Compound, Space group, Case, Functional, Plasma energy of the free electrons [eV]
NdMo6S8, R-3, "wavelength: 633, thickness: 10", "r2SCAN+rVV10, from the optical spectrum", 1.48
Sc2Pd5Ag, Pbam, -, "r2SCAN, from the optical spectrum", 4.13
TiCuIn, Cmcm, -, "r2SCAN, from the optical spectrum", 2.58
Mo5B3, I4/mcm, -, "r2SCAN, from the optical spectrum", 5.67
Mn4FeGe3, P-31m, -, "r2SCAN, from the optical spectrum", 2.81
La11Ru4Cd9, Cmmm, -, "r2SCAN, from the optical spectrum", 2.24
Sc3TeSe3, I4132, -, "r2SCAN, from the optical spectrum", 2.33
NdGeSi, Imma, -, "r2SCAN, from the optical spectrum", 5.11
Heusler MgNi2Sn, -, -, "r2SCAN, from the optical spectrum", 6.54
Ag2AuIn, I4/mmm, -, "r2SCAN, from the optical spectrum", 8.30
Pd13Se2, P-1, -, "r2SCAN, from the optical spectrum", 2.83
Hf4CN3, R-3m, -, "r2SCAN, from the optical spectrum", 7.44